[PBE] ordered HfGe0.5Si0.5O4 (I-4), point defect V_O[0] (next to 1 Si), calculated in a cell of 24 atoms: max. displacement of host atoms = 0.206 Å
[LDA] LaTaO4 (Cmc2_1), point defect H_i[0], calculated in a cell of 24 atoms: max. displacement of host atoms = 0.740 Å
[PBE] ordered Mg0.5Zn0.5Al2O4 (F-43m), point defect H_i[0], calculated in a cell of 28 atoms: max. displacement of host atoms = 0.050 Å
[PBE] GeSi5 (P3m1), point defect Ge_i[0], calculated in a cell of 36 atoms: max. displacement of host atoms = 1.431 Å
[PBEsol] wolframite-type ScNbO4, point defect Sc_i[0], calculated in a cell of 24 atoms: max. displacement of host atoms = 0.449 Å
[rev-vdW-DF2] NbWSe2Te2 (P-6m2), point defect Cu_i[0], calculated in a cell of 24 atoms: max. displacement of host atoms = 0.265 Å
[PBE] C54-TiSi2, point defect N_i[0], (010)-oriented, in-plane biaxial strain of -3%, supercell size 36 atoms: max. displacement of host atoms = 0.343 Å
[PBE] ordered Mg0.25Zn0.75S (P3m1), point defect Cu_i[0], calculated in a cell of 32 atoms: max. displacement of host atoms = 0.135 Å
[PBEsol] RuIr (P4/mmm), point defect H_i[0], calculated in a cell of 32 atoms: max. displacement of host atoms = 0.046 Å
[PBEsol] Si3CSn2 (P3m1), neutral Si interstitial, 24-atom cell: max. displacement of host atoms = 1.589 Å
[PBE] ordered Ge0.5Si2.5N4 (Pm), point defect N_i[0], calculated in a cell of 28 atoms: max. displacement of host atoms = 0.150 Å
[PBEsol] ordered Ba0.5Ca0.5Sb2 (Pm), point defect V_Sb[0] (site 3 of 4), calculated in a cell of 24 atoms: max. displacement of host atoms = 0.500 Å
[PBE+D3(BJ)] ZrSnS2Se2 (Pm), point defect O_i[0], calculated in a cell of 24 atoms: max. displacement of host atoms = 1.324 Å
[PBE+D3(BJ)] NbMoS2Se2 (P3m1), neutral F interstitial, under -0.8% of biaxial strain in the (0001) plane, 24-atom cell: max. displacement of host atoms = 1.162 Å
[PBEsol] Fe2CoNiB2 (Fmm2), point defect C_i[0], calculated in a cell of 36 atoms: max. displacement of host atoms = 0.428 Å
[PBEsol] TaNbC2 (P-6m2), neutral Ta interstitial, 32-atom cell: max. displacement of host atoms = 0.172 Å